{"compound": "(101)-oriented Pt₂ZnAl surface", "space_group": "P4/mmm", "system": "terminated by half a plane of Zn, with Pt beneath", "method": "r²SCAN", "directionally averaged tensile surface stress [N/m]": 3.8}
{"compound": "(101̄1)-oriented Tb₃Co₁₁B₄ surface", "space_group": "P6/mmm", "system": "TbCo₃B-terminated, with Co beneath and, on the other side, Co-terminated, with TbCo₂B₂ beneath", "method": "r²SCAN", "avg. surface energy γs [J m⁻²]": 2.33, "half the trace of the mean surface stress tensor (tensile positive) [N/m]": 1.7}
{"compound": "AlN (aluminium nitride)", "system": "H–Zr defect pair (Hᵢ–Zr_Al)", "method": "HSE", "total magnetic moment in charge state +2 [Bohr magnetons]": 0, "total magnetic moment in charge state 0 [Bohr magnetons]": 0, "total magnetic moment in charge state -1 [Bohr magnetons]": 1}
{"compound": "(112̄0)-oriented BaSr₂Y₆O₁₂ surface", "space_group": "P6̄", "system": "terminated by half a plane of BaSr₂, with 2 O and O beneath, from the bulk band edges", "method": "HSE", "electron affinity [eV]": 0.01}
{"compound": "(001)-oriented La₂CuScTe₅ surface", "space_group": "Cmc2₁", "system": "terminated by half a plane of La, with Te and La beneath, from the bulk band edges", "method": "HSE", "electron affinity [eV]": 3.80}
{"compound": "(112̄0)-oriented Cu₃TaTe₃Se surface", "space_group": "R3m", "system": "Te-terminated, with half a plane of Cu and CuTaTeSe beneath, from the bulk band edges", "method": "r2SCAN+rVV10", "ionization energy [eV]": 4.58}
{"compound": "monoclinic hafnium dioxide", "system": "In–Al defect pair (InHf–AlHf)", "method": "HSE", "association energy ((Al_Hf-In_Hf)′′ formed from Al_Hf′ + In_Hf′, > 0 is attractive) [eV]": 0.02}
{"compound": "monoclinic Y2O3", "space_group": "C2/m", "system": "Mg on Y's site, site 4i at 0.47 0 0.19, in the growth that favours it most", "method": "r2SCAN with HSE06 band edges", "formation energy with the Fermi level at midgap [eV]": 0.05}
{"compound": "(001)-oriented Co₂ZnGa surface", "space_group": "I4/mmm", "system": "terminated by half a plane of Co, with ZnGa beneath", "method": "r²SCAN", "surface energy γ [J m⁻²]": 2.20}
{"compound": "AgCuIn₂S₄", "space_group": "I4̄2m", "system": "F replacing S (FS), Δμ at the growth limit of lowest defect ΔHf", "method": "r2SCAN with HSE06 band edges", "defect formation energy at the valence band maximum (q = +1) [eV]": 0.39, "defect formation energy at the valence band maximum (q = 0) [eV]": 1.46, "defect formation energy at the valence band maximum (q = -1) [eV]": 2.73}
{"compound": "Ba₅Pt₂O₉", "space_group": "P321", "system": "Cl replacing O (ClO), on the 6g position, fractional coordinates 0.18, 0.49, 0.03", "method": "r2SCAN with HSE06 band edges", "no. of unpaired e⁻ (charge +1)": 0.00, "no. of unpaired e⁻ (charge 0)": 1, "no. of unpaired e⁻ (charge -1)": 0.00}
{"compound": "Y₆SeO₁₂", "space_group": "R3̄", "system": "Y-site vacancy (VY), assuming phase equilibrium with the bulk decomposition products", "method": "r2SCAN with HSE06 band edges", "defect formation energy at the valence band maximum (q = +3) [eV]": 1.43, "defect formation energy at the valence band maximum (q = +2) [eV]": 2.19, "defect formation energy at the valence band maximum (q = +1) [eV]": 3.30, "defect formation energy at the valence band maximum (q = 0) [eV]": 4.82, "defect formation energy at the valence band maximum (q = -1) [eV]": 6.42, "defect formation energy at the valence band maximum (q = -2) [eV]": 8.20}